Computed values

Li6MoO6 (space group R-3) by r²SCAN -> single-crystal elastic constant C13 37.01 GPa, single-crystal elastic constant C33 123.3 GPa, single-crystal elastic constant C44 58.99 GPa, Poisson's ratio (Hill) 0.240, longitudinal wave speed cL in a polycrystal 6.543 km s⁻¹, speed of sound (shear waves, polycrystal) 3.828 km s⁻¹
GaCdPSe (space group R3m) by DFT-LDA -> computed band gap 0.4 eV
HfFe6Ge4Si2 (space group P6/mmm) by GGA-PBEsol (remark: doubtful) -> cell volume per atom 13 Å3/atom
Co2PtGe4 (space group R-3m) by GGA-PBEsol -> ΔHf -0.3 eV/atom
RbFeCl3 (space group Pm-3m), -0.75% uniaxial strain along [001] by SCAN+rVV10 -> total magnetic moment per atom 0.0 μB/atom
AlW2TiC2 (space group P63/mmc) by SevenNet-l3i5 (machine-learned potential) -> bulk modulus B0 213 GPa
Al4CuIr3 (space group P2/m) by M06-SX -> average DOS within approximately ±0.2 eV of the Fermi level 0.231 states/eV per atom
F (space group Fmmm), at 6 GPa by rev-vdW-DF2 (remark: doubtful) -> harmonic average of the effective mass of holes over crystal directions 1.872 m_e
AlBa2GeP (space group P21/m) by GGA-PBEsol -> G_VRH 12.51 GPa, Hill Young's modulus EH 32.49 GPa, Poisson's ratio (Hill) 0.298, longitudinal wave speed cL in a polycrystal 3.193 km s⁻¹, speed of sound (shear waves, polycrystal) 1.712 km s⁻¹, elastic Debye temperature θD 180.2 K
Ca2Sr2As2Se (space group I4/mmm), at 1 GPa by PBEsol0 -> computed minimum vertical band gap 1.622 eV
TaNb2TiCo8 (space group P3m1) by r²SCAN (remark: doubtful) -> average DOS within approximately ±0.4 eV of the Fermi level 1.218 states/eV per atom, spin polarization around the Fermi energy -19.49 %, G_VRH 63.63 GPa, Hill Young's modulus EH 172.3 GPa, single-crystal elastic constant C11 288.6 GPa, single-crystal elastic constant C12 155.2 GPa
CrIrSc2O8 (space group Cmmm) by HSE -> largest single-site spin moment (m_max) 1.400 Bohr magnetons